First-principles data

BCCs (#194) was studied in r2SCAN meta-GGA (remark: doubtful), where its refractive index at 589 nm equals 2.828 and its refractive index at 193 nm equals 2.230.